First-principles data

Task: estimate the r2SCAN meta-GGA result for Ru3YB2 (P6/mmm, hexagonal).
Answer: ΔHf -0.51 eV/atom

Task: estimate the HSE06 hybrid DFT result for Zr3Ge (Pm-3n, cubic) (remark: doubtful: it includes the strain energy of another functional's geometry).
Answer: ΔHf -0.36 eV/atom

Q: What does DFT (PBEsol) give for ScAu2O4 (I41/a)?
A: The ΔHf is -1.26 eV/atom.

Q: What does r2SCAN meta-GGA give for wurtzite ZnS (P6_3mc, hexagonal) (started as wurtzite)?
A: The ΔHf is -0.98 eV/atom.
In the lab, ZnS (zincblende, F-43m) shows a formation enthalpy of -206 kJ/mol (298.15 K).

Task: estimate the MACE-MPA-0+D3(BJ) (machine-learned potential) result for Li2Mg2Ca3P4 (P-3m1, trigonal).
Answer: ΔHf -1.05 eV/atom

Task: estimate the HSE06 hybrid DFT result for Ta5Cr4Ni (P4/mmm).
Answer: ΔHf 0.31 eV/atom

Q: What does HSE06 hybrid DFT give for NiPt2Zr (I4/mmm, tetragonal)?
A: The ΔHf is -0.95 eV/atom.

Q: What does r2SCAN+D3(BJ) give for Zr2Ti2S7Se (P3m1, trigonal)?
A: The ΔHf is -1.65 eV/atom.

Task: estimate the rev-vdW-DF2 result for Bi4Pd3NiZr4 (Fmm2, orthorhombic).
Answer: ΔHf -0.44 eV/atom

Q: What does HSE06 hybrid DFT give for Ga4Zn5Cu (R-3m, rhombohedral) (remark: doubtful: it includes the strain energy of another functional's geometry)?
A: The ΔHf is 0.06 eV/atom.

Q: What does DFT (PBEsol) give for TlHg2CuSe4 (Cm, monoclinic)?
A: The ΔHf is -0.20 eV/atom.

Task: estimate the DFT (PBEsol) result for InGa4As3Bi2 (R3m, rhombohedral).
Answer: ΔHf -0.09 eV/atom

Q: What does r2SCAN+rVV10 give for Ti2Hf2SSe7 (P3m1, trigonal) (remark: doubtful: it includes the strain energy of another functional's geometry)?
A: The ΔHf is -1.46 eV/atom.

Task: estimate the BEEF-vdW result for GeSi4C (P3m1).
Answer: ΔHf 0.37 eV/atom

Task: estimate the r2SCAN meta-GGA result for Sr2AuGa (R3m).
Answer: ΔHf -0.59 eV/atom

Q: What does TM give for ZnAu5 (P-62m, hexagonal)?
A: The ΔHf is -0.07 eV/atom.

Task: estimate the DFT (PBEsol) result for ZrTeSe (P1, triclinic) (P1 order with 58% unlike pairs).
Answer: ΔHf -1.09 eV/atom

Task: estimate the HSE06 hybrid DFT result for Ta3Ti3Si4 (Amm2, orthorhombic) (remark: doubtful: it includes the strain energy of another functional's geometry).
Answer: ΔHf -0.83 eV/atom

Q: What does r2SCAN+D3(BJ) give for PtSn2S6 (P-3m1, trigonal)?
A: The ΔHf is -0.55 eV/atom.

Q: What does optB88-vdW give for Sn4PdAu2 (R-3m, rhombohedral) (remark: doubtful: it includes the strain energy of another functional's geometry)?
A: The ΔHf is -0.21 eV/atom.

Q: What does HSE06 hybrid DFT give for MgInH5 (Immm)?
A: The ΔHf is 0.16 eV/atom.

Q: What does MACE-MPA-0 (machine-learned potential) give for HgPbS2 (C2/m, monoclinic)?
A: The ΔHf is -0.24 eV/atom.

Task: estimate the MS2 result for ordered Mg0.5Zn0.5Te (P3m1, trigonal) (remark: doubtful: it includes the strain energy of another functional's geometry).
Answer: ΔHf -0.65 eV/atom

Task: estimate the r2SCAN meta-GGA result for Sc4CdP4Se (R3m, rhombohedral).
Answer: ΔHf -1.09 eV/atom